DFT results

At the PBE+D3(BJ) level, the CuPt-ordered AsIn2Sb (11-20) surface (9.1 Å film) shows a conduction band minimum below the vacuum level of 4.06 eV.
At the PBE+D3(BJ) level, a sheet of Hf2ZrSe6 in C2/m (2 layers) shows a conduction band minimum below the vacuum level of 5.11 eV.
According to PBE0@PBE, a nanosheet of monoclinic CdI4Mg in C2/m (1 layer) has a conduction band minimum below the vacuum level of 3.31 eV.
At the PBE+D3(BJ) level, the orthorhombic GeO4Si (100) surface in Pmn2_1 (8.4 Å film) shows a conduction band minimum below the vacuum level of 5.74 eV.